First-principles data

formula & case & functional & remark & result \\
\hline
cleavage of adsorbed SiN(C(CH₃)(NCH₃))(CH₃) into surface-bound N,N'-dimethylacetamidinate and Si* on the (111) face of nickel & Me-amd: N,N'-dimethylacetamidinate & r2SCAN+rVV10//rev-vdW-DF2 & not checked against measurements & reaction energy relative to isolated adsorbed species, without coadsorbate interactions -0.03 eV \\
adsorbed cyclo-C(CF₃)CHC(CF₃)OSiHO on the (111) surface of rhodium & - & rev-vdW-DF2 & - & Si–H bond distance in the adsorbate 1.48 Å \\
gaseous SnMe3(NC4H8)⁺ & doublet, cation of: trimethyl(pyrrolidino)tin & ωB97X-D3(BJ) & - & zero-point vibrational energy (ZPVE) 6.198 eV \\
the gas-phase dissociation RuF2Cl → RuF2 + Cl & - & PBE0-D3(BJ)//ωB97X-D3(BJ) & not checked against measurements & energy required to break the bond at T = 0 K 2.52 eV \\
a-InGaZnO₄ & Ga atom (bonded to 4 O; 3.74 Å from the defect) at an O vacancy (charge 0; the missing O was bonded to 3 In and 1 Zn; nearest metals In at 1.7 Å, Zn at 1.7 Å, In at 2.3 Å, In at 2.6 Å and Ga at 3.6 Å) & DFT (r2SCAN) & not checked against measurements; a learned potential made the glass; with the core hole its sign may differ & ΔEB(Ga 1s, initial state) with respect to the pristine-film Ga average 0.35 eV; Ga 1s binding energy shift in the initial-state approximation, relative to the same atom without the defect -0.03 eV \\
bare W(110) slab & reaction Zr(NMe2)4 → Zr(NMe2)3* + NMe2* (Zr(NMe2)4 = tetrakis(dimethylamido)zirconium) at a full inhibitor layer of acetic acid (bound by AcOH → C2H3O2* + ½ H2; 7.4 per nm²), surface cell area 1.48 nm², p = 10 Pa & transition-state theory on rev-vdW-DF2//r2SCAN+rVV10 & not checked against measurements; from a constrained structure, not a true saddle; the final products' energy is unknown; the inhibitors move aside, over an unknown barrier; with estimated vibrations & log10(r_net / s⁻¹) per site at 150 °C, competing reactions neglected -77.4; log10(r_net / s⁻¹) per site at 250 °C, competing reactions neglected -63.9; log10(r_net / s⁻¹) per site at 350 °C, competing reactions neglected -54.7 \\
8-formula-unit CaTiO₃ perovskite supercell with 3 Hf substituted for Ti & one SQS supercell relaxed to zero stress, P1 symmetry, apc ≤ bpc ≤ cpc, monodomain, fixed-strain response at T = 0 K & r2SCAN+rVV10 with PBEsol's Born charges and ε∞ & this method missed its lab check; the cell is polar, so this may be a frozen ferroelectric's response; r2SCAN+rVV10 overestimates undoped CaTiO3's permittivity & minimum eigenvalue of the total (electronic + ionic) dielectric tensor 43.4; middle eigenvalue of ε_static 73.1; static dielectric constant κ along the highest-permittivity principal axis 96.4 \\
wurtzite cadmium monosulfide & Cd-site Fe (Fe_Cd) & r2SCAN+rVV10 with HSE06 band edges & such peaks were too low in GaN; this method missed its lab check on levels & peak photon energy emitted if hole capture by the 0 charge state is radiative 0.90 eV \\